Q: What does spin-polarised G0W0 from HSE06 give for Cs1 O2 V1 in No. 122 (start: HSE06)?
A: The margin from the conduction edge up to the lowest empty d level by G0W0 from HSE06 is 0.00 eV.

Q: What does spin-polarised G0W0 from HSE06 give for rock-salt MnO in Fm-3m?
A: The margin from the conduction edge up to the lowest empty d level by G0W0 from HSE06 is 2.02 eV.

Q: What does spin-polarised G0W0 from HSE06 give for F1 K3 Mn2 P2 in No. 139 (start: HSE06)?
A: The margin from the conduction edge up to the lowest empty d level by G0W0 from HSE06 is 0.77 eV.

Task: estimate the spin-polarised G0W0 from HSE06 result for Cr1 F6 Zn1 in No. 148 (start: HSE06).
Answer: margin from the conduction edge up to the lowest empty d level by G0W0 from HSE06 0.00 eV